{"formula": "the gas-phase dissociative ionization e⁻ + Pt(OH)(dmap) → Pt(OH)⁺ + dmap + 2 e⁻", "case": "dmap: 1-dimethylamino-2-propoxo", "xc": "B2GP-PLYP-D3(BJ)//ωB97X-D3(BJ)", "remark": "not checked against measurements", "Eth (thermochemical, 0 K) [eV]": 13.66}
{"formula": "Ge", "case": "substitutional Cd (CdGe), at the measured lattice, charge 0, spin 1, about C3v symmetry, nucleus: Ge with 4 Ge at 2.41 to 2.45 Å, 2.41 Å from the atom with the most spin, mean of 3 alike", "xc": "r²SCAN on HSE06 geometries", "remark": "probably depends on the cell's size; sensitive to the k-mesh", "Voronoi spin population of the atom [electrons]": 0.009}
{"formula": "O penetration into Ti(0001)", "case": "1.9 × 10¹⁴ O atoms/cm², migration from the most favorable site no deeper than 2.15 Å to the most favorable one 2.15–4.3 Å deep", "xc": "RPBE + harmonic transition-state theory on rescaled rev-vdW-DF2 geometries and vibrations", "remark": "the same calculation in rev-vdW-DF2 missed its lab check; magnetic, but relaxed without spin; a lower route may have been missed", "log₁₀ rate constant (s⁻¹) at 200 °C": -2.3, "log₁₀ rate constant (s⁻¹) at 300 °C": 0.4, "log₁₀ rate constant (s⁻¹) at 400 °C": 2.3}
{"formula": "m-HfO₂ (space group P21/c) with La on 12.5% of the cations and 3.12% of the O sites vacant for charge compensation, dopants filling successive adjacent cation planes perpendicular to the polar phase's a axis", "case": "variable-cell relaxation to zero stress, Hf₂₈La₄O₆₂ supercell", "xc": "HSE", "remark": "not checked against measurements", "calculated VBM–CBM gap (counting any defect levels) [eV]": 5.1}
{"formula": "interstitial H near the interface of amorphous Al2O3 on ZnO(11-20)", "case": "2.3 Å into the ZnO from interface 1, bonded to 1 O at charge +1, bonded to 2 Zn at charge -1, Fermi level at the VBM of ZnO, against H2 molecules", "xc": "HSE", "remark": "one site in one model; not checked against measurements", "formation energy, charge state +1 [eV]": -2.65, "formation energy, charge state 0 [eV]": 2.62, "formation energy, charge state -1 [eV]": 4.16}
{"formula": "W2C", "sg": "P-31m", "case": "Zn migration by the vacancy mechanism, on W's site, paired with a vacancy of W", "xc": "PBEsol on r²SCAN geometries", "remark": "not checked against measurements", "vacancy–solute binding energy, positive for attraction [eV]": 0.09}
{"formula": "GaN(101̄0) with OH singly capping each uppermost Ga and H singly capping each uppermost N, at an adsorbed HCl loading of 4.1 per nm²", "case": "surface area of 0.99 nm² per cell", "xc": "r²SCAN+rVV10", "remark": "a rebuilt layer, which a real surface needn't reach; from a provisional projection", "avg. ICOHP (N–Ga back bonds, intact), before modification, surface N binding 1 added H [eV]": -5.72, "mean ICOHP of the intact N–Ga back bonds after modification, for surface N bonded to 1 added H [eV]": -5.62}
{"formula": "surface reaction N₂O(ads) → N₂(ads) + O(ads) on Cp-covered Rh(111) (1.9 Cp nm⁻²)", "case": "in-plane cell area 1.57 nm²", "xc": "RPBE//rev-vdW-DF2", "reverse reaction barrier with respect to separately adsorbed products [eV]": 2.45, "saddle-point energy with respect to the gaseous reactant [eV]": 0.22}
{"formula": "bare Cu(100)", "case": "C atom (bonded to H and 2 C, and to Cu of the surface) of intact adsorbed hexafluoroacetylacetone (enol), coverage 0.99 per nm²", "xc": "PBEsol ΔSCF on r²SCAN+rVV10 geometries", "remark": "its lab check passed, but had no case like this", "C 1s core-level binding energy relative to EF (calibrated against one experimental peak) [eV]": 284.41}
{"formula": "amorphous phase of In-Ga-Zn-O with 1:1:2 cation stoichiometry", "case": "O atom (neighbours Ga at 1.82 Å (which has 4 O), Zn at 2.06 Å (4 O), Zn at 2.06 Å (4 O), Zn at 2.07 Å (4 O)), no defects, quench #7, broadening = 1 eV, energy calibrated to expt. ZnO peak", "xc": "r²SCAN with a full core hole", "remark": "not checked against measurements; a learned potential made the glass", "O K-edge σ_abs at peak 1 of 3 [Mb]": 1.09, "O K-edge absorption cross section at the 2nd of 3 peaks [Mb]": 0.75, "O K-edge absorption cross section at the 3rd of 3 peaks [Mb]": 0.46}
{"formula": "conversion of cyclo[CH₂CH₂CHCHCH] to cyclopentadiene and atomic hydrogen (all species adsorbed) on the aluminum/ruthenium-terminated (110) plane of RuAl", "xc": "r²SCAN+rVV10//rev-vdW-DF2", "remark": "not checked against measurements; the slab's lower magnetic state isn't used", "energy change of the surface reaction, each species adsorbed on its own [eV]": -0.52}
{"formula": "amorphous oxide of In and Ga in the atomic ratio 1:5", "case": "Ga atom (with a share of the trapped electrons; neighbours O at 1.89, 1.92 and 2.09 Å; nearest metal In at 2.66 Å; 2.71 Å from the defect) at interstitial H (charge -1; as a hydroxyl; nearest metals Ga at 2.5 Å, In at 2.7 Å, Ga at 2.7 Å, Ga at 2.9 Å and Ga at 2.9 Å)", "xc": "LAK on r²SCAN geometries", "remark": "such values missed their lab check; a learned potential made the glass; metals trap two of the electrons, and in HSE06 such forms are almost never as stable as charge +1", "⁷¹Ga NMR quadrupolar coupling parameter C_Q [MHz]": 20.7, "electric-field-gradient (EFG) asymmetry η": 0.29}
{"formula": "ZnSe (F-43m) at 6.25% Na occupancy of the Zn site (1.4×10²¹ Na atoms per cm³)", "case": "non-SOC calculation, ordered array of neutral impurities, host at its undoped r2SCAN lattice constants", "xc": "TASK on r²SCAN geometries", "remark": "not checked against measurements", "doping-induced valence band edge shift (aligned at the host cores) [eV]": 0.115, "valence-band-edge spectral weight after doping [%]": 93, "proportion of the VBM wavefunction residing on Na [%]": 0.1, "energy shift of the bottom of the conduction band on doping, with the cores of the host atoms lined up [eV]": 0.237, "remaining spectral weight at the bottom of the conduction band [%]": 92, "proportion of the CBM wavefunction residing on Na [%]": 0.1}
{"formula": "AsGa", "case": "Te-on-As substitution complexed with a Be-on-Ga substitution (TeAs–BeGa), charge state 0", "xc": "r²SCAN", "remark": "such values missed their lab check, which had only other elements; one k-point can split like atoms by about 0.3 eV", "ΔEB(Ga 2p) relative to the perfect crystal (initial state, mean of 3 atoms 3.3 Å from the defect centre) [eV]": 0.22, "ΔEB(Ga 2p) relative to the perfect crystal (initial state, mean of 5 atoms 4.1 Å from the defect centre) [eV]": -0.02, "ΔEB(Ga 2p) relative to the perfect crystal (initial state, mean of 3 atoms 4.9 Å from the defect centre) [eV]": -0.09}
{"formula": "an extra W atom in amorphous LaAlO3", "case": "charge +2, mean over cells' lowest sites", "xc": "r²SCAN", "remark": "a learned potential made the glass", "W Bader charge [e]": 1.38, "net magnetic moment (spin) [μ_B]": 2}
{"formula": "decomposition of surface-bound CH₃CH₂OH to surface-bound CH₃CH₂O and H on Ru(0001) with 2.0 coadsorbed CH₂CHCHCH₂ per nm²", "case": "in-plane cell area 1.02 nm²", "xc": "optB88-vdW//rev-vdW-DF2", "remark": "not checked against measurements", "energy change of the surface reaction, each species adsorbed on its own [eV]": -0.70}
{"formula": "a-SiO₂ with 4.1 surface OH sites per nm²", "case": "band of the Si-O stretch of O bonded to Hf and Si (mixed with the motion of the slab's own bonds; one mode per cell) at the reacting site after the step O-H* + HfCl4 → O-HfCl3* + HCl, in-plane cell area of 1.5 nm²", "xc": "GGA-PBEsol", "remark": "one small patch, and a learned potential made the glass; the product may have lower forms", "mean bond length ⟨r⟩ of the stretching bonds [angstrom]": 1.599}
{"formula": "H–Si(100)(2×1) with one Si–H bond per dimer atom", "case": "those unreacted Si-H bonds that were held in place (6 per cell) around the step Si-H* + SiMe3Cl → Si-SiMe3* + HCl, in-plane cell area of 1.2 nm²", "xc": "finite-field PBEsol", "remark": "not checked against measurements; the product may have lower forms; each bond is taken as a local mode", "total IR int. of their str. modes (after step, out-of-plane E-field) [km/mol]": 70}
{"formula": "GaP", "case": "P vacancy complexed with a Si-on-Ga substitution (VP–SiGa), charge +1, spin 1/2, about Cs symmetry, nucleus: Ga with 4 P at 2.35 to 2.39 Å, 3.9 Å from the atom with the most spin", "xc": "PBEsol on HSE06 geometries", "remark": "this charge is never the stable one; the isotropic part lacks core polarization", "A_iso(⁶⁹Ga) [MHz]": 75.1, "axial hyperfine coupling constant b of ⁶⁹Ga (with A∥ = a + 2b) [MHz]": 5.97}
{"formula": "amorphous HfO₂ surface with 6.7 OH per square nanometre", "case": "recoil ejection of H from the surface, outermost H coordinated to 1 O of the surface, kicked straight out along the normal, lateral cell area 1.19 nm², 0 K", "xc": "r²SCAN+rVV10 on r²SCAN geometries", "remark": "not checked against measurements; a learned potential made the glass", "E_removal (neutral H to infinite separation, unrelaxed) [eV]": 5.14}
{"formula": "amorphous In-Ga-Zn oxide (In:Ga:Zn = 3:2:1)", "case": "O atom (bonded to 2 In, 1 Ga and 1 Zn at 1.96 to 2.34 Å), defect-free, quenched sample 6", "xc": "HSE06 on r²SCAN geometries", "remark": "such values missed their lab check; a learned potential made the glass; the sign means little, as η is near 1", "C_Q(¹⁷O) [MHz]": -2.60}
{"formula": "fivefold site on the (100) surface of ScF₃", "case": "reaction Sc* + DME(g) → Sc(DME)* (DME = 1,2-dimethoxyethane) at a top Sc atom (originally bonded to 5 F), surface area of 1.62 nm² per cell", "xc": "r²SCAN+rVV10", "remark": "not checked against measurements; includes a rearrangement of the surface", "reaction energy of the ligand uptake step [eV]": -2.21}
{"formula": "exchange reaction HfF₄(g) + SiCl₄(g) → HfClF₃(g) + SiCl₃F(g)", "xc": "r²SCAN-D4//ωB97X-D3(BJ)", "remark": "not checked against measurements", "ΔH_rxn at 298 K [kJ/mol]": -31.9}
{"formula": "fluorinated m-ZrO₂(1̄11) with 18.0 F/nm²", "case": "ligand transfer F* + SnCl4 → Cl* + SnFCl3, which hands Cl to a top Zr atom (originally bonded to 5 F and 3 O), surface area of 1.33 nm² per cell", "xc": "rev-vdW-DF2//r²SCAN+rVV10", "remark": "r2SCAN+rVV10 missed its lab check on barriers; a higher saddle may lie on the way; a more strongly bound state lies off this path; the ligand ends on another atom; the saddle may be that of another motion; the starting site has a lower form; the surface is metastable, as it has a lower form", "overall barrier height with desorption, max(Ej − Ei) for state j after state i [eV]": 1.05}
{"formula": "reaction [Ga(H₂O)₆]³⁺ + C₆H₈N₃O₂⁻ ⇌ [Ga(C₆H₈N₃O₂)(H₂O)₃]²⁺ + 3 H₂O in aqueous solution", "case": "ligand, in any protonation state: L-histidinate", "xc": "ωB97M-V/C-PCM//B3LYP-D4 with no outer waters", "remark": "the same calculation in ωB97M-V/SMD missed its lab check", "log K for binding at 25 °C": 40.9}
{"formula": "zircon (O₄SiZr)", "case": "F-on-O substitution complexed with an Al-on-Si substitution (FO–AlSi), charge -1, spin 1/2, about Cs symmetry, nucleus: O with 1 Si at 1.61 Å and 2 Zr at 2.19 to 2.21 Å, 2.21 Å from the atom with the most spin, mean of 2 alike", "xc": "DD-PBE0 on HSE06 geometries", "isotropic part of the ¹⁷O hyperfine tensor [MHz]": 5.78, "¹⁷O anisotropic hfi parameter (A∥ − a)/2 [MHz]": -1.94, "Voronoi spin population of the atom [electrons]": 0.042}
{"formula": "clean Mo(110) surface", "case": "band of the wag of NH2 bonded to two Mo (one mode per cell) at the reacting site before the step NH2* → NH* + H* (earlier: NH2 is adsorbed alone), in-plane cell area of 1.1 nm²", "xc": "rev-vdW-DF2", "remark": "not checked against measurements", "infrared band strength per cell for out-of-plane polarisation [km/mol]": 0.0}
{"formula": "polar Pca2₁ phase of Hf₀.₅Zr₀.₅O₂ with 6.25 cat.% Sn", "case": "uniform switching with polar-spacer interchange, (111) film, ε_biax = -2%, one quasirandom Hf₁₅Zr₁₅Sn₂O₆₄ cell", "xc": "HSE06 on r²SCAN+rVV10 geometries", "remark": "not checked against measurements", "polarization switching barrier [meV per formula unit]": 37.6}
{"formula": "amorphous oxide of Ga and Zn in the atomic ratio 2:1", "case": "O atom (neighbours Ga at 1.81 Å (which has 4 O), Ga at 1.84 Å (5 O), Zn at 2.06 Å (4 O)), melt-quench model no. 8, without defects", "xc": "r²SCAN ΔSCF", "remark": "not checked against measurements; a learned potential made the glass", "XPS chemical shift ΔEb of the O 1s level relative to its mean in the defect-free film [eV]": -0.10}
{"formula": "h-BN", "sg": "P63/mmc", "case": "C on B's site next to C on N's site, at the measured lattice, charge +1, spin 1/2, about C2v symmetry, nucleus: C with 1 C at 1.43 Å and 2 B at 1.54 Å, part of the defect and with the most spin", "xc": "HSE", "smallest-magnitude principal value of the ¹³C hyperfine tensor [MHz]": -9.91, "principal ¹³C hyperfine coupling constant of intermediate magnitude [MHz]": -10.1, "largest-magnitude principal value of the ¹³C hyperfine tensor [MHz]": 142, "part of the ¹³C hyperfine constant a_iso due to core-electron spin polarization [MHz]": -57.6}
{"formula": "W-site V in amorphous W₆₄B₂₀N₁₆", "case": "mean across local environments, one per site", "xc": "r²SCAN", "remark": "a learned potential made the glass", "V Bader charge [e]": 1.08, "atoms-in-molecules (AIM) volume of V [Å^3]": 9.4, "local moment on the V atom [μ_B]": 0, "first-neighbour distance of the V atom [angstrom]": 2.00}
{"formula": "H adatom on Ni-precovered, Si-terminated NiSi₂(111) (13.0 Ni/nm²)", "case": "in-plane cell area 1.15 nm²", "xc": "rev-vdW-DF2", "d_min(H–Ni), adsorbate H to surface Ni [angstrom]": 1.65}